Simulation summary

According to SevenNet-l3i5 (machine-learned potential), In2NiPdSn4 [P-3m1] has a lowest ω_opt(Γ) (< 0 if imaginary) of 33.52 1/cm.
According to DFT-PBE, CuGaSi [F-43m] has a lowest ω_opt(Γ) (< 0 if imaginary) of 107.4 1/cm.
According to DFT-PBEsol, hexagonal Li3P (biaxially strained by +2% in the (0001) plane) has a lowest ω_opt(Γ) (< 0 if imaginary) of 122.1 1/cm.
At the MACE-MPA-0 (machine-learned potential) level, InPbSr [Pnma] shows a lowest ω_opt(Γ) (< 0 if imaginary) of 28.08 1/cm.
At the Stillinger-Weber (force field) level, Cd3SSe2 [I-4m2] shows a lowest ω_opt(Γ) (< 0 if imaginary) of 87.55 1/cm.
At the PET-MAD-S 1.6 (machine-learned potential) level, ZrVSi2 [Pmc21] shows a lowest ω_opt(Γ) (< 0 if imaginary) of 136.9 1/cm.
At the DFT-PBE level, Pt2Si3 [P63/mmc] shows a lowest ω_opt(Γ) (< 0 if imaginary) of -27.22 1/cm.
According to PBE+D3(BJ), beta-GaSe ((0001) biaxial strain, ε∥ = -2.25%, ε⊥ = 0) has a lowest ω_opt(Γ) (< 0 if imaginary) of 21.02 1/cm.
According to DFT-PBEsol, BaScSiH [P-6m2] has a lowest ω_opt(Γ) (< 0 if imaginary) of 131.6 1/cm.
According to PET-OMat-S (machine-learned potential), CHfN2Zr2 [C2/m] has a lowest ω_opt(Γ) (< 0 if imaginary) of 101.1 1/cm.
According to DFT-PBE, Si2W [P6422] (lattice parameters set to CrSi2 values) has a lowest ω_opt(Γ) (< 0 if imaginary) of 165.8 1/cm.
According to MACE-MPA-0+D3(BJ) (machine-learned potential), As6Ga5In [P3m1] (-2% [0001] uniaxial strain) has a lowest ω_opt(Γ) (< 0 if imaginary) of 31.39 1/cm.
According to DFT-PBEsol, MgHgSe2 [P3m1] (-2.25% uniaxial strain along [1-100]) has a lowest ω_opt(Γ) (< 0 if imaginary) of 30.54 1/cm.
According to CHGNet 0.3.0 (machine-learned potential), cubic CsPbBr3 [Pm-3m] (+1.8% shear strain between [001] and [110]) (remark: doubtful: a reported test of magnetic order or of stability may not show what is said of it) has a lowest ω_opt(Γ) (< 0 if imaginary) of -25.81 1/cm.
According to DFT-PBEsol, BrGeI2K [P4/mmm] has a lowest ω_opt(Γ) (< 0 if imaginary) of -67.89 1/cm.
According to PBE+D3, CdN2Si [R3m] (external pressure of 4 GPa) has a lowest ω_opt(Γ) (< 0 if imaginary) of 107.3 1/cm.
According to PET-OMat-S (machine-learned potential), F4MnNi [Cmmm] has a lowest ω_opt(Γ) (< 0 if imaginary) of 61.98 1/cm.
At the PBEsol+D3 level, ordered Mg0.5Zn0.5O [P3m1] ((0001) biaxial strain, ε∥ = +2%, ε⊥ = 0) shows a lowest ω_opt(Γ) (< 0 if imaginary) of 127.2 1/cm.
At the PET-OMat-S (machine-learned potential) level, AuCuSn2 [P-6m2] shows a lowest ω_opt(Γ) (< 0 if imaginary) of 42.98 1/cm.
At the DFT-PBEsol level, PbTe2Zn [R-3m] shows a lowest ω_opt(Γ) (< 0 if imaginary) of 44.32 1/cm.
According to PET-OMAD-S (machine-learned potential), zinc blende CoN (-1.2% [111] uniaxial strain) has a lowest ω_opt(Γ) (< 0 if imaginary) of 620.7 1/cm.
According to PBE+D3(BJ), As2B4NP [Pmm2] has a lowest ω_opt(Γ) (< 0 if imaginary) of -104.3 1/cm.
According to DFT-PBEsol, Al2NP [P3m1] (biaxially strained by +1% in the (0001) plane) has a lowest ω_opt(Γ) (< 0 if imaginary) of 146.3 1/cm.
At the DFT-PBEsol level, CdHgMgTe3 [P3m1] shows a lowest ω_opt(Γ) (< 0 if imaginary) of 21.51 1/cm.